Computed values

Within r2SCAN+rVV10, a surface Ir atom (bonded to H and 9 Ir, and to Si of the adsorbate; 0.2 Å above the adsorbate-free surface's top heavy atom) beside reacted SiH2(NHtBu)2 (split into C8H20N2Si (on Ir) and 2 × H (on Ir)) on bare Ir(111) slab (coverage 0.63 per nm²) (remark: other products may be lower) is found to have a d_Ir-H of 1.70 Å, a shortest Ir–Ir bond of 2.71 Å, a longest Ir–Ir bond of 2.79 Å and an iridium–silicon bond distance to the adsorbate of 2.32 Å.